Calculated properties

Formula	System	Theory	Remark	Result
reaction Rh(cod)(Cp)* + O* → Rh(cod)* + cyclo[CH(O)CHCHCHCH]* on Rh(211)	cod: 1,5-cyclooctadiene	harmonic transition-state theory on r²SCAN+rVV10//rev-vdW-DF2	the same calculation in rev-vdW-DF2 missed its lab check on barriers; an adsorbate's ring lies on the surface, and has nearly left its metal; only an estimate, as no saddle converged; the slab's lower magnetic state isn't used	lg(k$_{f}$/s⁻¹) at 200 °C, site-normalised, unit coverages -0.7; lg(k$_{f}$/s⁻¹) at 300 °C, site-normalised, unit coverages 1.6; lg(k$_{f}$/s⁻¹) at 400 °C, site-normalised, unit coverages 3.2
the reaction HI* → H* + I* on Ru(0001) precovered with 1.3 dmbd per nm²	1.59 nm² cell, dmbd: 2,3-dimethylbutadiene	harmonic transition-state theory on RPBE//rev-vdW-DF2	-	log10 of the rate constant of the forward reaction in s⁻¹ at 200 °C 10.7; log10 of the rate constant of the forward reaction in s⁻¹ at 300 °C 11.1; log10 of the rate constant of the forward reaction in s⁻¹ at 400 °C 11.4; lg(k$_{rev}$/s⁻¹) at 300 °C, site-normalised, unit coverages -8.0
reaction Ir(MeCp)(chd)* + O* → Ir(chd)* + cyclo[C(CH3)(O)CHCHCHCH]* on Ir(111) precovered with 7.4 O per nm²	1.61 nm² cell, chd: 1,3-cyclohexadiene	harmonic transition-state theory on RPBE//rev-vdW-DF2	an adsorbed state may be short-lived; the path may rise further; only an estimate, as no saddle converged; may be too fast, as any rise to the separated fragments isn't counted	lg(k$_{f}$/s⁻¹) at 200 °C, site-normalised, unit coverages -6.5; lg(k$_{f}$/s⁻¹) at 300 °C, site-normalised, unit coverages -2.9; lg(k$_{f}$/s⁻¹) at 400 °C, site-normalised, unit coverages -0.4
*CH$_{2}$C → *CHC + *H on NiAl(100) (Al-terminated)	-	harmonic transition-state theory on r²SCAN+rVV10//rev-vdW-DF2	the same calculation in rev-vdW-DF2 missed its lab check on barriers	log10 of the rate constant of the forward reaction in s⁻¹ at 200 °C 4.3; log10 of the rate constant of the forward reaction in s⁻¹ at 300 °C 5.8; log10 of the rate constant of the forward reaction in s⁻¹ at 400 °C 6.9; lg(k$_{rev}$/s⁻¹) at 300 °C, site-normalised, unit coverages 4.7
the reaction cyclo[CH2CH2CHCHCH2CHCHCH]* → cyclo[CH2CHCHCH2CHCHCHCH]* + H* on Al/Cu-terminated θ-CuAl2(101)	-	harmonic transition-state theory on rev-vdW-DF2	this method missed its lab check on barriers	log10 of the rate constant of the forward reaction in s⁻¹ at 200 °C 2.9; log10 of the rate constant of the forward reaction in s⁻¹ at 300 °C 4.8; log10 of the rate constant of the forward reaction in s⁻¹ at 400 °C 6.1
reaction Mo(CH2CHCH2)Cp(CO)2* + O* → MoCp(CO)2* + CH2CH(CH2)O* on Mo(111)	-	harmonic transition-state theory on rev-vdW-DF2	this method missed its lab check on barriers; a lower path, on which other bonds change too, may exist; the barrier may be far too high, as the path may not begin at the reactant's lowest pose; only an estimate, as no saddle converged	lg(k$_{f}$/s⁻¹) at 200 °C, site-normalised, unit coverages -2.4; lg(k$_{f}$/s⁻¹) at 300 °C, site-normalised, unit coverages 0.4; lg(k$_{f}$/s⁻¹) at 400 °C, site-normalised, unit coverages 2.5; lg(k$_{rev}$/s⁻¹) at 300 °C, site-normalised, unit coverages 5.6
SiH$_{2}$I$_{2}$* → SiH$_{2}$I* + I* on the Si-terminated Mo$_{3}$Si(110) surface with 3.0 CO/nm² preadsorbed	1.35 nm² cell	harmonic transition-state theory on rev-vdW-DF2	this method missed its lab check on clean surfaces' barriers; it may split as it lands	log10 of the rate constant of the forward reaction in s⁻¹ at 200 °C 10.9; log10 of the rate constant of the forward reaction in s⁻¹ at 300 °C 11.2; log10 of the rate constant of the forward reaction in s⁻¹ at 400 °C 11.4